First-principles data

According to r2SCAN, Be/Ge co-substituted wurtzite GaN with cation-site fractions of 8.33% Be and 8.33% Ge (stress-free, Ga40Be4Ge4N48 SQS supercell, one configuration) (remark: the same calculation in r2SCAN+rVV10 missed its lab check) has a basal-plane high-frequency permittivity ε∞,11, 3 ∥ c of 5.35 and an electronic contribution-only relative permittivity ε∞,33, 3 ∥ c of 5.54.
At the r²SCAN+rVV10 on r²SCAN geometries level, cleavage along the (110) plane of cubic Al1 Rh1 (Pm-3m, #221) (both surfaces Rh–Al terminated, initial interplanar distance 2.10 Å at the cleavage plane) (remark: not checked against measurements) shows a relaxed cleavage energy (sum over both faces, 1×1 cell) of 4.55 J m⁻², a rigid W_sep (both faces together, unrelaxed) of 4.81 J m⁻² and a rigid-block cohesive strength estimated at the separation of maximum traction in r2SCAN of 32.2 GPa.
At the rev-vdW-DF2 level, *SiBr3I → *SiBr3 + *I on C54-TiSi2(111) (Si-terminated) shows a r(Si···I) of the scissile bond in the transition structure of 2.72 Å, a magnitude of the TS imaginary frequency with the slab atoms held fixed of 51 cm⁻¹, a Q_ads^TS (Bader, net) of -0.30 e and a zero-point energy correction to the forward activation energy of -0.02 eV.
According to transition-state theory on optB88-vdW//r²SCAN+rVV10, HfI4 adsorbed on O-terminated TiN(111) with 1 ML O on the sites of the next N layer and H on 1/3 of the O atoms (10 Pa gas pressure, 0.93 nm² cell) (remark: not checked against measurements) has a log10 of the fractional coverage of physisorbed or chemisorbed intact molecules in equilibrium with the gas at 250 °C, not counting reactions of -1.0.